Sn₂PtSe₄S₂ [C2/m, no. 12] by rev-vdW-DF2 (remark: doubtful) → hole mass (harmonic mean over directions) 0.582 m_e
ThOPo [P4/nmm, no. 129] by rVV10 → hole mass (harmonic mean over directions) 0.291 m_e, shear modulus (Hill average) 30.27 GPa, Young's modulus (Hill average) 74.05 GPa, elastic constant C11 149.5 GPa, elastic constant C12 34.41 GPa
NaLi₂Nb₃Rh₃In₃ [Imm2, no. 44] by DFT (PBEsol) (remark: doubtful) → hole mass (harmonic mean over directions) 0.309 m_e
Na₃H₂I [Immm, no. 71] by DFT (LDA) → hole mass (harmonic mean over directions) 1.216 m_e
ScSCl [Pmmn, no. 59], nanosheet, 3 layers by r2SCAN+D3(BJ) → hole mass (harmonic mean over directions) 0.471 m_e
TlO₃Cl [R3m, no. 160] by hybrid DFT (HSE06) (remark: doubtful: it relaxed to a cell whose proportions differ from the given one's by over 8%) → hole mass (harmonic mean over directions) 2.896 m_e
3R-MoTe2 [R3m] by rev-vdW-DF2 → hole mass (harmonic mean over directions) 1.524 m_e
Ba₂Ca₂P₂O [I4/mmm, no. 139] by DFT (r2SCAN) → hole mass (harmonic mean over directions) 0.337 m_e, shear modulus (Hill average) 35.18 GPa, Young's modulus (Hill average) 86.37 GPa, elastic constant C11 116.3 GPa, elastic constant C12 31.89 GPa, elastic constant C13 23.07 GPa
SiSe (silicon monoselenide) [Cmc2₁, no. 36], nanosheet, 2 layers by DFT (LDA) → hole mass (harmonic mean over directions) 1.173 m_e
HgHI [P1], sheet, 1 layer by rev-vdW-DF2 (remark: doubtful) → hole mass (harmonic mean over directions) 3.195 m_e
Zn₂AlGa₃Se₈ [R3̄m, no. 166] by DFT (r2SCAN) → hole mass (harmonic mean over directions) 0.569 m_e, shear modulus (Hill average) 32.99 GPa, Young's modulus (Hill average) 86.24 GPa, highest zone-centre vibration of the computed cell 325.6 cm⁻¹, energy of mixing from ZnGa2Se4 and ZnAl2Se4 in the Fd-3m structure 0.643 meV/atom, Poisson's ratio (Hill average) 0.307
HfPtS₃Se [Pm, no. 6], nanosheet, 1 layer by GLLB-SC → hole mass (harmonic mean over directions) 0.652 m_e